| crystal | symmetry | functional | remark | energy of mixing from Bi2Sb2Se3Te3 and Bi2As2Se3Te3 in the Cm structure [meV/atom] |
|---|---|---|---|---|
| monoclinic Bi4Sb3AsSe6Te6 | Pm, #6 | PBE+D3 | doubtful: it includes the strain energy of another functional's geometry | 2.514 |